With ωB97M-V//ωB97X-D3(BJ), we obtain for the gas-phase dissociative electron attachment e⁻ + MnCp(CO)2(NCMe) → MnCp(CO)2⁻ + MeCN (NCMe: acetonitrile) (remark: not checked against measurements; the double hybrid and the other functionals disagree) a 0 K thermochemical threshold energy of -0.15 eV.
With CCSD(T)//ωB97X-D3(BJ), we obtain for the gas-phase dissociative electron attachment e⁻ + MoCl4(OMe) → MoCl3(OMe)⁻ + Cl (remark: not checked against measurements; some of this molecule's thresholds have a large triples correction) a 0 K thermochemical threshold energy of 0.00 eV.
Calculations on the gas-phase dissociative ionization e⁻ + AlH(NMe2) → AlH + NMe2⁺ (rearranged) + 2 e⁻ with B2GP-PLYP-D3(BJ)//ωB97X-D3(BJ) (remark: not checked against measurements) yield a 0 K thermochemical threshold energy of 8.29 eV.
Calculations on the gas-phase ion-pair formation e⁻ + P(NH2)(OtBu)2 → P(OtBu)2⁺ + NH2⁻ + e⁻ with r²SCAN-D4//ωB97X-D3(BJ) (remark: not checked against measurements) yield a 0 K thermochemical threshold energy of 8.68 eV.